Computed values

Crystal & Symmetry & System & Method & Remark & ΔE_f [eV] \\
\hline
Cd₂HgZn₅S₈ & P1, no. 1 & neutral Zn vacancy (site 4 of 5), relative to the pure elements, supercell of 32 atoms & r2SCAN & - & 4.5 \\
Na4MgSi2Se6 & C2 & neutral Se vacancy (site 1 of 3), 26-atom cell, from the pure elements & r2SCAN & - & 2.9 \\
CaPt₂ZnSi & P4/nmm, no. 129 & neutral Zn self-interstitial, relative to the pure elements, supercell of 30 atoms & PET-OMat-S (machine-learned potential) & - & 1.9 \\
zircon-type ScAsO₄ & I4₁/amd, no. 141 & neutral H interstitial, relative to the pure elements, supercell of 36 atoms & WC & doubtful: it includes the strain energy of another functional's geometry & 0.6 \\
Fe₃PtPdNi₃ & P4mm, no. 99 & neutral Pt antisite on the Pd site, relative to the pure elements, supercell of 32 atoms & HSE06 & doubtful: it includes the strain energy of another functional's geometry & -0.7 \\
Ti₃Ag₃S₈ & R3̄m, no. 166 & neutral S vacancy (next to 2 Ag and 2 Ti), relative to the pure elements, supercell of 28 atoms & MACE-MPA-0 (machine-learned potential) & - & 0.7 \\
pyrite PtP₂ & - & neutral H interstitial, 24-site supercell, μ_P at the P-rich limit & PET-OMat-S+D3(BJ) (machine-learned potential) & - & 1.5 \\
La2AgCu3Al4 & P-4m2 & neutral Al vacancy (site 3 of 3), 30-atom cell, from the pure elements & HSE06 & doubtful: it includes the strain energy of another functional's geometry & 1.4 \\
GaAl₆As₆Sb & Cm, no. 8 & neutral As vacancy (site 4 of 6), relative to the pure elements, supercell of 42 atoms & PBEsol & doubtful & 3.2 \\
Zr₂Pd₂Ag₂InAl & P4̄m2, no. 115 & neutral Al antisite on the In site, relative to the pure elements, supercell of 32 atoms & HSE06 & doubtful: it includes the strain energy of another functional's geometry & -0.1 \\
TiSn₃S₆Se₂ & P3̄m1, no. 164 & neutral Se vacancy, relative to the pure elements, supercell of 36 atoms & rVV10 & - & 0.9 \\
CaMo₆Te₆ & P6̄, no. 174 & neutral Te self-interstitial, relative to the pure elements, supercell of 26 atoms & AM05 & doubtful: it includes the strain energy of another functional's geometry & 1.7 \\
CuTe2Se2 & P-1 & neutral Se-on-Te antisite, 30-atom cell, from the pure elements & PET-OMAD-S (machine-learned potential) & - & 0.1 \\
Ru2Cu7Al3 & P3m1 & neutral Al-on-Ru antisite (next to 4 Al, 9 Cu and 1 Ru), 36-atom cell, from the pure elements & HSE06 & doubtful: it includes the strain energy of another functional's geometry & -1.3 \\
CsNa₂As & Pmmn, no. 59 & neutral Cs vacancy, relative to the pure elements, supercell of 32 atoms & LDA & doubtful: it includes the strain energy of another functional's geometry & 1.8 \\
Pb4S3Te & Amm2 & neutral Pb-on-Te antisite, 32-atom cell, from the pure elements & r2SCAN & - & 2.6 \\
TiMoN & P4/nmm & neutral Ti vacancy, 24-atom cell, from the pure elements & WC & doubtful: it includes the strain energy of another functional's geometry & 4.3 \\
Nb₂Cr & I4/mmm, no. 139 & neutral Nb vacancy, 27-site supercell, μ_Nb at the Nb-rich limit & r2SCAN & - & 3.7 \\
Mg₆ZnAl & P6̄m2, no. 187 & neutral Al vacancy, relative to the pure elements, supercell of 48 atoms & PBEsol & - & 0.6 \\
Sc₈FeCu₂ & C2/m, no. 12 & neutral Sc self-interstitial, relative to the pure elements, supercell of 33 atoms & r2SCAN & - & 2.4 \\
Sc₂HfPd₉ & P4/mmm, no. 123 & neutral Pd vacancy (site 1 of 4), relative to the pure elements, supercell of 24 atoms & r2SCAN & - & 2.1 \\
Y₃CuSiSe₇ & P6₃, no. 173 & neutral Li interstitial, relative to the pure elements, supercell of 24 atoms & PBEsol & - & 0.5 \\
Cd5ZnSTe5 & Pmm2 & neutral Cd vacancy (site 3 of 5), 24-atom cell, from the pure elements & r2SCAN+rVV10 & - & 2.8 \\
Y₂Ir₃AuSi₄ & C222, no. 21 & neutral Si antisite on the Au site, relative to the pure elements, supercell of 40 atoms & r2SCAN & - & 0.3 \\